| compound | symmetry | system | theory | WF [eV] |
|---|---|---|---|---|
| Ca2Mg4Zn(0001) slab | R-3m | film 22.2 angstroms in thickness | PBEsol+D3(BJ) | 3.81 |
| Ta2Ru | P4/mmm | (101) surface, 12.1 Å film | r²SCAN+SOC | 4.23 |
| SrCaPtAl(11-20) slab | R3m | film 8.6 angstroms in thickness | DFT-HSE06 | 3.20 |
| rock-salt YS | Fm-3m | (001) surface, 16.4 Å film | DFT-PBEsol | 2.45 |